First-principles data

With rev-vdW-DF2, we obtain for RhF₆(a) → RhF₅(a) + F(a) on the Rh(111) surface with a preadsorbed hydrogen density of 9.9 atoms/nm² (in-plane cell area 1.01 nm²) (remark: this method missed its lab check on clean surfaces' barriers) a forward activation barrier from the adsorbed reactant of 0.68 eV.
With RPBE//rev-vdW-DF2, we obtain for the reaction CHCHCHCC* → CCHCHCC* + H* on Ir(100) a forward activation barrier from the adsorbed reactant of 1.08 eV.
With RPBE//rev-vdW-DF2, we obtain for the reaction HCl* → Cl* + H* on Ru/Si-terminated CsCl-type RuSi(110) precovered with 8.2 Cl per nm² (in-plane cell area 0.97 nm²) (remark: the surface itself rearranges; the layer has a lower arrangement that the search missed; the layer rearranges into a higher form than its reference, and a lower one may exist; the search may have missed a lower arrangement of the layer) a forward activation barrier from the adsorbed reactant of 1.17 eV.
With r²SCAN+rVV10//rev-vdW-DF2, we obtain for the reaction Al(C2H5)Cl2* → Al(C2H5)Cl* + Cl* on Al-terminated NiAl(100) (remark: the same calculation in rev-vdW-DF2 missed its lab check) a forward activation barrier from the adsorbed reactant of 0.30 eV and an apparent activation energy relative to the gas-phase reactant of -2.49 eV.
Calculations on SiH₂Cl₂(ads) → SiHCl₂(ads) + H(ads) on C54 TiSi₂(111) (Si termination, C₆H₆ precoverage 1.7 nm⁻²) (in-plane cell area 1.82 nm²) with optB88-vdW//rev-vdW-DF2 (remark: the same calculation in rev-vdW-DF2 missed its lab check on clean surfaces' barriers; it may split as it lands) yield a forward activation barrier from the adsorbed reactant of 0.04 eV.
With optB88-vdW//rev-vdW-DF2, we obtain for AlClF(a) → AlF(a) + Cl(a) on RuAl(110)-Al/Ru (remark: the same calculation in rev-vdW-DF2 missed its lab check) a forward activation barrier from the adsorbed reactant of 0.16 eV.
With r²SCAN+rVV10//rev-vdW-DF2, we obtain for bond scission in SiI₃* yielding SiI₂* + I* on hexagonal MoSi₂(10-11) terminated by Si atoms (remark: the same calculation in rev-vdW-DF2 missed its lab check; the surface itself rearranges; an adsorbate has partly split; further bonds break past the saddle) a forward activation barrier from the adsorbed reactant of 0.09 eV.
Calculations on the reaction RuCp2* → Ru(Cp)* + (Cp)* on Ru(10-15) precovered with 1.8 (Cp) per nm² (in-plane cell area 1.69 nm²) with rev-vdW-DF2 (remark: this method missed its lab check on clean surfaces' barriers; an adsorbate's ring lies on the surface, and has nearly left its metal) yield a forward activation barrier from the adsorbed reactant of 0.19 eV.
Calculations on MoF₅(a) → MoF₄(a) + F(a) on the Mo(110) surface with a preadsorbed zinc density of 14.3 atoms/nm² (in-plane cell area 1.12 nm²) with optB88-vdW//rev-vdW-DF2 (remark: the same calculation in rev-vdW-DF2 missed its lab check on clean surfaces' barriers; the barrier may be too high, as the path starts above the reactants' lowest state) yield a forward activation barrier from the adsorbed reactant of 0.28 eV, an apparent activation energy relative to the gas-phase reactant of -1.13 eV and a ΔΔE_TS (covered − clean, each vs. gas phase) of 2.86 eV.
With optB88-vdW//rev-vdW-DF2, we obtain for the reaction Si2Cl6* → 2 SiCl3* on Si-terminated CoSi2(111) precovered with 0.7 iPr-dad per nm² (1.49 nm² cell, iPr-dad: 1,4-diisopropyl-1,4-diazabutadiene) (remark: the same calculation in rev-vdW-DF2 missed its lab check on clean surfaces' barriers; only an estimate, as no saddle converged) a forward activation barrier from the adsorbed reactant of 1.21 eV and an apparent activation energy relative to the gas-phase reactant of 0.30 eV.
Calculations on the elementary reaction cyclo[CH₂CHCHCHCHCHCHCH]_ads → cyclo[CHCHCHCHCHCHCHCH]_ads + H_ads over Al/Cu-terminated eta2-CuAl(001) (axis setting b < c < a) with rev-vdW-DF2 (remark: this method missed its lab check) yield a forward activation barrier from the adsorbed reactant of 0.90 eV.
Calculations on the bond-breaking step CH₂CCHNCH* → CH₂CCHN* + CH* on the Al/Cu-terminated (101) slab of θ-CuAl₂ with optB88-vdW//rev-vdW-DF2 (remark: the same calculation in rev-vdW-DF2 missed its lab check; the surface itself rearranges) yield a forward activation barrier from the adsorbed reactant of 1.17 eV.